Simulation summary

Q: What does r²SCAN with spin-orbit coupling, self-consistent give for TaFe3 in P4/mmm?
A: The self-consistent anisotropy constant K in r2SCAN is -5.04 MJ/m³ and the self-consistent anisotropy energy per magnetic atom in r2SCAN is -0.548 meV.